We ran r²SCAN on r²SCAN+rVV10 geometries on a surface Si atom (bonded to Cl and 2 Si, and to C of the adsorbate; 1.9 Å below the adsorbate-free surface's top heavy atom) beside reacted HCOOH (inserted into a surface Si-Si bond) on Cl/Si(100)-(2×1) (1 ML, one Cl per dimer atom) (coverage 0.85 × 10¹⁴ cm⁻²) (remark: other products may be lower) and found that its initial-state Bader charge of Si (no core hole) is 1.24 e and its final-state partial charge on Si from Bader analysis, including the charge of the core hole is 0.20 e.
When the S_O defect in low quartz (SiO2) (q = +2) is calculated with DFT-r2SCAN (remark: metastable, as the same atoms form a lower defect), the average net Bader charge of 2 silicon atoms at a distance of 2.0 Å from the defect centre is 3.12 e, the net Bader charge of one oxygen atom located 2.3 Å from the centre of the defect is -1.35 e, the net Bader charge of one oxygen atom located 2.5 Å from the centre of the defect is -1.58 e, the net Bader charge of one oxygen atom located 2.7 Å from the centre of the defect is -1.59 e, the net Bader charge of one oxygen atom located 2.8 Å from the centre of the defect is -1.59 e and the average net Bader charge of 3 oxygen atoms at a distance of 3.0 Å from the defect centre is -1.60 e.